DFT results

compound & space group & system & functional & remark & result \\
\hline
La6N2O2SeS3 & Cm & - & r2SCAN+D3(BJ)-ATM & doubtful: it includes the strain energy of another functional's geometry & energy of mixing from La3NOS2 and La3NOSe2 in the C2/m structure 9.420 meV/atom \\
tetragonal AlNaTe$_{4}$Zn$_{2}$ & I$\bar{4}$2m & - & r²SCAN & - & volume 31 Å³/atom \\
SrAl4S7 & C2/c & -1% uniaxial strain along [010] & LMBJ & - & calculated band gap 4.0 eV \\
cubic BaIn$_{2}$O$_{6}$Sr & Fm$\bar{3}$m & - & GGA-PBEsol & - & volume 15 Å³/atom \\
tetragonal AlAuZn$_{2}$ & I$\bar{4}$m2 & at the lattice parameters of CuZn$_{2}$Al & r²SCAN & - & resistivity times mean free path, ρλ (in the basal plane) 8.328 10⁻¹⁶ Ω m²; resistivity times mean free path, ρλ (along c) 9.068 10⁻¹⁶ Ω m² \\
CdBe7S5Se3 & P3m1 & +0.5% biaxial strain in the (0001) plane & GGA-PBEsol & without LO-TO splitting & highest zone-center phonon frequency 633 cm-1 \\
tetragonal Cr$_{3}$V$_{2}$ & I4/mmm & +0.5% equibiaxial strain in (110) & MACE-MPA-0 (machine-learned potential) & - & lowest optical phonon at the zone centre (negative if imaginary) 134.6 cm⁻¹ \\
orthorhombic Si$_{6}$TaV$_{2}$ & C222 & - & r²SCAN & - & electron-phonon coupling constant λ 0.368; electrons' mean free path at 300 K 5.600 nm \\
orthorhombic BaO$_{7}$Te$_{2}$Zn & Ama2 & P = 5 GPa & GGA-PBEsol & - & static dielectric constant 15 \\
tetragonal CuGa$_{3}$P$_{2}$S$_{2}$ & P$\bar{4}$m2 & - & SG4 & - & mean electron effective mass 0.13 m_e \\
trigonal NiPt$_{2}$Sc$_{3}$ & P$\bar{3}$m1 & - & GGA-PBEsol & - & density 9.659 g/cm³; mean distance to the nearest neighbour 2.747 Å; lattice constant a 4.550 Å; lattice constant c 5.597 Å; mean distance from Ni to its 8 nearest neighbours 2.784 Å; mean distance from Pt to its 8 nearest neighbours 2.794 Å \\
monoclinic N$_{6}$Zn & C2 & - & HSE & - & calculated band gap 5.3 eV \\